Simulation summary

beta-manganese pyrovanadate, element: Mn by PBEsol+U+V (U and V by linear response) => largest magnetic moment on any atom calculated with PBEsol+U+V 4.19 Bohr magnetons